Computed values

1. PbSiO3 (space group P2/c): r2SCANh heat of formation -2.4 eV per atom; vs experiment: formation enthalpy = -273.83 kcal/mol (alamosite)
2. CsCl-type YRh: revPBE heat of formation -0.8 eV per atom; vs experiment: formation enthalpy = -152 kJ/mol (298 K, high temperature calorimetry)
3. Li2ZnSnSe4 (space group No. 7): HSE06, corrected for spin-orbit coupling heat of formation -0.9 eV per atom
4. orthorhombic VIr: r2SCAN-L heat of formation -0.6 eV per atom